Calculated properties

Crystal	Symmetry	Functional	Remark	Highest optical phonon frequency at Γ [cm^-1]
NiSb2	Pnnm, no. 58	DFT-PBEsol	without LO-TO splitting	245